First-principles data

With PET-OMat-S (machine-learned potential), we obtain for VNi₂Ga in I4/mmm, #139 (remark: doubtful: it relaxed to a cell whose proportions differ from the given one's by over 8%; without LO-TO splitting) a top optical phonon of 218 cm-1.

With r²SCAN, we obtain for a neutral C vacancy in Nb4GeC2Sb in P-6m2 (32-atom cell) a density of states within about 0.4 eV of the Fermi level of 0.429 states/eV per atom.

With HSEsol, we obtain for the (101) surface of BaMn2Bi2 in I4/mmm (4.3 Å film) (remark: not the ground state) a calculated band gap of 0.00 eV.

With r²SCAN, we obtain for a film, in (101̄0) orientation, of MgPdGa (about 8 Å thick (on the ordered crystal's own axes), with Y for the outermost Ga) a work function of 3.47 eV.